{"formula": "amorphous InGaZnO4 of low density (4.75 g/cm³)", "case": "Ga atom (bonded to 5 O; 3.51 Å from the defect) at an O vacancy (charge 0; the missing O was bonded to 1 In, 1 Ga and 2 Zn; nearest metals Zn at 2.1 Å, Ga at 2.2 Å, In at 2.3 Å, Zn at 2.4 Å and Zn at 3.0 Å)", "xc": "LAK on r2SCAN geometries", "remark": "such values missed their lab check; a learned potential made the glass", "NQCC C_Q for Ga-71 [MHz]": 16.8}